Calculated properties

a-HfO2-Al2O3-TiO2 (molar ratio 79.8:12.4:7.9)
functional: r²SCAN+rVV10
remark: a learned potential made the glass
harmonic heat capacity (100 K): 0.126 J/(g K)
harmonic heat capacity (150 K): 0.192 J/(g K)
harmonic heat capacity (200 K): 0.246 J/(g K)
harmonic heat capacity (250 K): 0.287 J/(g K)
harmonic heat capacity (300 K): 0.318 J/(g K)
harmonic heat capacity (400 K): 0.359 J/(g K)